DFT results

Formula; System; Functional; Remark; Transition level above valence band of amorphous Y2O3 (+1/-1) [eV]; Transition level below conduction band of amorphous Y2O3 (+1/-1) [eV]; Transition level above valence band of amorphous SiO2 (+1/-1) [eV]; Transition level below conduction band of amorphous SiO2 (+1/-1) [eV]
near-interfacial H_i defect in an a-Y2O3/a-SiO2 stack; depth of 3.9 Å in amorphous SiO2 from interface 1, 1 O neighbor(s) in charge state +1, 1 Si neighbor(s) in charge state -1; HSE06; "one site in one model; its depth differs with its charge; this method missed its lab check"; 3.04; 2.12; 4.46; 3.01